Li₃FeO₄ (lithium iron oxide) (C2/c, monoclinic) by r²SCAN+U => ΔE_f -1.80 eV per atom